Formula & Space group & Case & Functional & Remark & Formation energy per atom [eV atom⁻¹] & observed \\
\hline
La3ScO6 & R3 & - & SevenNet-0 (machine-learned potential) & - & -3.5 & - \\
Mg$_4$Sn$_3$SiN$_8$ & P3m1 & - & DFT (PBEsol) & doubtful & -0.5 & - \\
CdMg$_3$ZnO$_5$ & Cm & - & DFT (PBE) & - & -2.0 & - \\
HfZrCO & R3m & - & r2SCAN meta-GGA & doubtful: it includes the strain energy of another functional's geometry & -2.0 & - \\
MgVSbO$_6$ & Cm & - & MS2 & doubtful: it includes the strain energy of another functional's geometry & -2.1 & - \\
MnP-type CrP & Pnma & - & DFT (PBE) & - & -0.6 & formation enthalpy -106.7 kJ/mol (298 K) \\
ZrBeSi & P6$_3$/mmc & - & DFT (PBE) & - & -0.8 & - \\
HfTa$_2$C$_3$ & Immm & - & PET-OMAD-S (machine-learned potential) & - & -0.8 & - \\
Ge$_3$Si & R3m & - & DFT (PBEsol) & - & 0.0 & - \\
AgAuIn$_2$O$_4$ & P$\bar{6}$m2 & - & MACE-MPA-0 (machine-learned potential) & - & -1.2 & - \\
B6P5N & P31m & - & DFT (PBE) & - & -0.4 & - \\
LaNiSnH$_2$ & P6$_3$/mmc & - & r2SCAN meta-GGA & - & -0.6 & - \\
TiGeSi & C2/c & - & DFT (PBE) & doubtful: it includes the strain energy of another functional's geometry & -0.5 & - \\
AlIn$_3$P$_2$O$_{10}$ & P1 & - & SevenNet-l3i5+D3(BJ) (machine-learned potential) & - & -2.1 & - \\
Y$_3$LuO$_6$ & Cm & - & MACE-MPA-0 (machine-learned potential) & - & -3.7 & - \\
MnRh$_2$Pd$_2$In & Pm & - & r2SCAN meta-GGA & doubtful: it includes the strain energy of another functional's geometry & -0.3 & - \\
cubic ZrOS & - & - & revPBE & doubtful: it includes the strain energy of another functional's geometry & -2.4 & - \\
PtSTe & P3m1 & - & PBE+D3(BJ) & - & -0.4 & - \\
TiSnPtSe$_6$ & Cm & atomically thin sheet, thickness 1 layer & PBE+D3(BJ) & - & -0.5 & - \\
rhombohedral V$_2$O$_3$ & - & - & DFT (PBE) & doubtful: it includes the strain energy of another functional's geometry & -2.3 & formation enthalpy -1210 kJ/mol (298 K) \\
Co$_2$TaNb$_5$S$_{12}$ & P321 & - & PET-OMat-S (machine-learned potential) & - & -1.0 & - \\
LaY2AlO6 & Cmc21 & - & DFT (PBEsol) & - & -3.5 & - \\
ZnSiN$_2$ & P2$_1$/c & - & DFT (PBE) & - & -0.7 & - \\
Hf$_2$ZrTiN$_4$ & C2/m & - & DFT (PBEsol) & - & -1.9 & - \\